Simulation summary

* Ni2Ge (space group P-62m, hexagonal): optB86b-vdW (remark: doubtful: it includes the strain energy of another functional's geometry) formation energy -0.30 eV atom⁻¹ [measured: Ni2Ge (Pnma): formation enthalpy = -0.38 eV/atom (298 K)]
* Sr2GeO4 (space group P21/c, monoclinic): DFT-HSE06 formation energy -2.62 eV atom⁻¹
* Nb2V2S5Te3 (space group Pm, monoclinic): rev-vdW-DF2 formation energy -0.83 eV atom⁻¹
* ScTaN2 (space group P63/mmc, hexagonal): PET-MAD-S 1.6 (machine-learned potential) formation energy -1.91 eV atom⁻¹